| Crystal | Symmetry | System | Method | Result | lab value |
|---|---|---|---|---|---|
| calcium metavanadate | C2/m, #12 | at the r²SCAN equilibrium geometry | r2SCANh | computed band gap 4.12 eV | - |
| Ni13Nd3B2 | P6/mmm, #191 | - | PBE0 | lattice constant a 4.998 angstrom; c 11.004 angstrom | a = 5.005, c = 10.904 Å (hexagonal, X-ray diffraction) |